First-principles data

SevenNet-l3i5 (machine-learned potential) run on ZrTi7Au2Ag2 (I4mm) finished: mean atomic volume = 17.8 Å³ per atom
SevenNet-l3i5 (machine-learned potential) run on Au6Al (R-3), pressure: 10 GPa finished: mean atomic volume = 16.7 Å³ per atom
PBEsol run on SrTiB4 (P6/mmm) finished: mean atomic volume = 10.7 Å³ per atom
r²SCAN run on PtSbS (P213), at 4 GPa finished: mean atomic volume = 19.6 Å³ per atom